Simulation summary

- MnSn3 (space group Cmce), (100) surface, ending in 2 Sn over Mn: r2SCAN μ_loc (topmost Mn atoms) 3.76 μB
- tetragonal Zn2Au4Ce (211) (space group I4/mmm), terminated by Au over Zn: r2SCAN μ_loc (topmost Ce atoms) 1.06 μB
- CsCl-type CoTi (110), terminated by CoTi over CoTi: r2SCAN μ_loc (topmost Co atoms) 1.16 μB
- C8H16Mn3N6O16 (space group P-1), (011) surface, ending in H over H, OH, OH, OH, ONH, CO and C3H: r²SCAN+U+rVV10 μ_loc (topmost Mn atoms) 4.23 μB
- Mn2SnS4 (space group Cmmm), (201) surface, ending in Mn2SnS4 over Mn2SnS4: r2SCAN μ_loc (topmost Mn atoms) 4.22 μB
- B2 GaCo (100) (space group Pm-3m), terminated by a half-occupied layer of Ga over Co: r2SCAN μ_loc (topmost Co atoms) 0.87 μB
- monoclinic Ta2NiMg2O8 (001) (space group C2/c), terminated by O over 2 O: r²SCAN+U μ_loc (topmost Ni atoms) 1.67 μB
- tetragonal CuSrF4 (001) (space group I4/mcm), terminated by a half-occupied layer of Cu over 2 F: r2SCAN μ_loc (topmost Cu atoms) 0.74 μB
- double perovskite IrLa2NaO6 (010), terminated by O over O and La: r2SCAN μ_loc (topmost Ir atoms) 0.75 μB
- monoclinic FeSiB (010) (space group C2/m), terminated by FeSiB over FeSiB: r2SCAN μ_loc (topmost Fe atoms) 1.53 μB
- GdTaO4 (space group P2/c), (11-1) surface, ending in O over 2 O: r2SCAN μ_loc (topmost Gd atoms) 6.85 μB
- Eu(BH4)2 (space group Pbcn), (001) surface, ending in H over H: r2SCAN μ_loc (topmost Eu atoms) 6.75 μB
- tetragonal MnLaSbO (101) (space group P4/nmm), terminated by Sb over MnO: r2SCAN μ_loc (topmost Mn atoms) 4.14 μB
- La3CrWO6S3 (space group P63/m), (11-20) surface, ending in half a plane of La over S: r2SCAN μ_loc (topmost Cr atoms) 2.53 μB
- hexagonal Ta5S8 (0001) (space group P63/mmc), terminated by a half-occupied layer of Ta over 4 S: r2SCAN μ_loc (topmost Ta atoms) 1.05 μB
- orthorhombic Cu2SrO3 (001) (space group Cmmm), terminated by a half-occupied layer of Sr over Cu2O3: r2SCAN μ_loc (topmost Cu atoms) 0.51 μB